Simulation summary

## Y2HfO5 (Cmcm), interstitial S
r²SCAN, against HSE06's band edges results
donor ionization energy: 3.93 eV
acceptor level above the VBM: 3.11 eV
deepest defect energy level (above the VBM or below the CBM, whichever is closer): 2.68 eV

## SnBe$_2$SiAs$_4$ (I$\bar{4}$), antisite As on the Sn sublattice (As$_\text{Sn}$)
r²SCAN, against HSE06's band edges results
donor ionization energy: 0.57 eV
deepest defect energy level (above the VBM or below the CBM, whichever is closer): 0.57 eV